Simulation summary

| Formula | Case | Method | Remark | Result |
|---|---|---|---|---|
| the reaction SiH2Cl2* → SiHCl2* + H* on Si-terminated IrSi(011) (axes b < a < c) precovered with 19.1 Ir per nm² | 1.57 nm² cell | harmonic transition-state theory on optB88-vdW//rev-vdW-DF2 | the same calculation in rev-vdW-DF2 missed its lab check on clean surfaces' barriers; the saddle is mainly another motion than the bond's breaking | log₁₀ of the surface reaction probability per collision from the gas phase at 300 °C 0.0 |
| BH3(ads) → BH2(ads) + H(ads) on Mo(321) at a F precoverage of 10.8 nm⁻² | lateral cell area: 1.11 nm² | harmonic transition-state theory on rev-vdW-DF2 | this method missed its lab check on clean surfaces' barriers; any barrier to entering the layer is left out | common logarithm of the reaction probability per surface collision from the gas phase at 300 °C, layer blocking not included 0.0 |
| reaction Si3H8* → SiH3SiH2SiH2* + H* on Si-terminated PtSi(011) (axes b < a < c) precovered with 3.8 CH3 per nm² | lateral cell area: 1.58 nm² | harmonic transition-state theory on optB88-vdW//rev-vdW-DF2 | the same calculation in rev-vdW-DF2 missed its lab check on clean surfaces' barriers; any barrier to entering the layer is left out | common logarithm of the reaction probability per surface collision from the gas phase at 300 °C, layer blocking not included -3.3 |
| reaction Ru(C6H6)(chd)* → Ru(chd)* + C6H6* on Ru(0001) precovered with 7.5 CO per nm² | 1.59 nm² cell, chd: 1,3-cyclohexadiene | harmonic transition-state theory on rev-vdW-DF2 | this method missed its lab check on clean surfaces' barriers; the path may rise further; any barrier to entering the layer is left out; only an estimate, as no saddle converged; may be too fast, as any rise to the separated fragments isn't counted | common logarithm of the reaction probability per surface collision from the gas phase at 300 °C, layer blocking not included 0.0 |
| reaction Rh(EtCp)(chd)* → Rh(chd)* + (EtCp)* on Rh(211) precovered with 7.9 NH per nm² | 1.78 nm² cell, chd: 1,3-cyclohexadiene | harmonic transition-state theory on RPBE//rev-vdW-DF2 | only an estimate, as no saddle converged; may be too fast, as any rise to the separated fragments isn't counted | common logarithm of the reaction probability per surface collision from the gas phase at 300 °C, layer blocking not included -36.3 |
| reaction Co(acac)3* → Co(acac)2* + acac* on Co/Si-terminated CoSi(100) precovered with 2.6 CH3 per nm² | 1.56 nm² cell, acac: acetylacetonate | harmonic transition-state theory on optB88-vdW//rev-vdW-DF2 | the same calculation in rev-vdW-DF2 missed its lab check on clean surfaces' barriers; the surface itself rearranges; any barrier to entering the layer is left out; DFT didn't follow the whole path; an earlier saddle may be higher; may be too fast, as any rise to the separated fragments isn't counted | common logarithm of the reaction probability per surface collision from the gas phase at 300 °C, layer blocking not included -0.8 |
| the reaction SiH2I2* → SiH2I* + I* on Ni/Si-terminated NiSi(111) precovered with 5.2 I per nm² | 1.16 nm² cell | harmonic transition-state theory on optB88-vdW//rev-vdW-DF2 | the same calculation in rev-vdW-DF2 missed its lab check on clean surfaces' barriers; the surface itself rearranges | common logarithm of the reaction probability per surface collision from the gas phase at 300 °C, layer blocking not included -14.9 |
| HCl(ads) → Cl(ads) + H(ads) on CoSi2(111) (Si termination) with 9.9 Cl nm⁻² preadsorbed | lateral cell area: 1.12 nm² | harmonic transition-state theory on optB88-vdW//rev-vdW-DF2 | the same calculation in rev-vdW-DF2 missed its lab check on clean surfaces' barriers; the layer has a lower arrangement that the search missed; the surface itself rearranges; counts from the reactant's rearranged layer; may include a further rebuilding of the surface | common logarithm of the reaction probability per surface collision from the gas phase at 300 °C, layer blocking not included -10.2 |
| reaction Ru(C6H6)(chd)* → Ru(cyclo[CH2CHCHCHCHCH])(C6H6)* + H* on Al-terminated RuAl(100) precovered with 6.2 CH3 per nm² | 1.61 nm² cell, chd: 1,3-cyclohexadiene | harmonic transition-state theory on rev-vdW-DF2 | this method missed its lab check on clean surfaces' barriers; any barrier to entering the layer is left out; may be too fast, as any rise to the separated fragments isn't counted | common logarithm of the reaction probability per surface collision from the gas phase at 300 °C, layer blocking not included -5.5 |
| Ir(acac)3(ads) → Ir(acac)2(ads) + acac(ads) on C2H5-precovered Ir(111) (3.1 C2H5/nm²) | 1.61 nm² cell, acac: acetylacetonate | harmonic transition-state theory on r²SCAN+rVV10//rev-vdW-DF2 | the same calculation in rev-vdW-DF2 missed its lab check on clean surfaces' barriers; any barrier to entering the layer is left out; DFT didn't follow the whole path; may be too fast, as any rise to the separated fragments isn't counted | common logarithm of the reaction probability per surface collision from the gas phase at 300 °C, layer blocking not included -5.4 |
| reaction AlH3(N(CH3)3)* → AlH2(N(CH3)3)* + H* on Al/Sc-terminated Al3Sc(111) precovered with 3.4 N(CH3)2 per nm² | lateral cell area: 1.16 nm² | harmonic transition-state theory on rev-vdW-DF2 | this method missed its lab check on clean surfaces' barriers; the layer rearranges into a higher form than its reference, and a lower one may exist; may be too fast, as any rise to the separated fragments isn't counted | common logarithm of the reaction probability per surface collision from the gas phase at 300 °C, layer blocking not included -0.9 |
| decomposition of SiH4* to SiH3* + H* over silicon-terminated tetragonal WSi2(112) with preadsorbed oxygen (14.5 atoms/nm²) | lateral cell area: 1.24 nm² | harmonic transition-state theory on r²SCAN+rVV10//rev-vdW-DF2 | the same calculation in rev-vdW-DF2 missed its lab check on clean surfaces' barriers; the layer has a lower arrangement that the search missed; the barrier may be too high, as the path starts above the reactants' lowest state; the surface itself rearranges; the layer rearranges into a higher form than its reference, and a lower one may exist; may include a further rebuilding of the surface | common logarithm of the reaction probability per surface collision from the gas phase at 300 °C, layer blocking not included -19.7 |
| Cl loss from adsorbed Al(CH3)2Cl to give Al(CH3)2* and Cl* on the Al/Co termination of CoAl(110) after preadsorption of 3.3 PF3/nm² | lateral cell area: 0.91 nm² | harmonic transition-state theory on rev-vdW-DF2 | this method missed its lab check on clean surfaces' barriers; the saddle is mainly another motion than the bond's breaking; may be too fast, as any rise to the separated fragments isn't counted | common logarithm of the reaction probability per surface collision from the gas phase at 300 °C, layer blocking not included 0.0 |
| reaction Ti(N(CH3)2)3(Cp)* → Ti(N(CH3)2)2(Cp)* + N(CH3)2* on Si-terminated C54-TiSi2(111) precovered with 13.2 H per nm² | lateral cell area: 1.82 nm² | harmonic transition-state theory on optB88-vdW//rev-vdW-DF2 | the same calculation in rev-vdW-DF2 missed its lab check on clean surfaces' barriers; the surface itself rearranges; counts from the reactant's rearranged layer; the top may be too high, as its layer is in a higher form than the reactant's; the search may have missed a lower arrangement of the layer; may include a further rebuilding of the surface; may be too fast, as any rise to the separated fragments isn't counted | common logarithm of the reaction probability per surface collision from the gas phase at 300 °C, layer blocking not included -11.4 |
| elementary step Al(C2H5)3* → Al(C2H5)2* + C2H5* over the Al termination of Al3Ti(110) in the presence of preadsorbed bromine (7.1 atoms/nm²) | lateral cell area: 1.4 nm² | harmonic transition-state theory on rev-vdW-DF2 | this method missed its lab check on clean surfaces' barriers; the layer has a lower arrangement that the search missed; the surface itself rearranges; the search may have missed a lower arrangement of the layer; may include a further rebuilding of the surface; only an estimate, as no saddle converged; may be too fast, as any rise to the separated fragments isn't counted | common logarithm of the reaction probability per surface collision from the gas phase at 300 °C, layer blocking not included -13.1 |
| Ta(CH3)3Cl2(a) → Ta(CH2)(CH3)2Cl2(a) + H(a) on Al-terminated Al3Ta(110) predosed to a coverage of 17.9 Ta atoms/nm² | lateral cell area: 1.4 nm² | harmonic transition-state theory on r²SCAN+rVV10//rev-vdW-DF2 | the same calculation in rev-vdW-DF2 missed its lab check on clean surfaces' barriers; may be too fast, as any rise to the separated fragments isn't counted | log₁₀ of the surface reaction probability per collision from the gas phase at 300 °C 0.0 |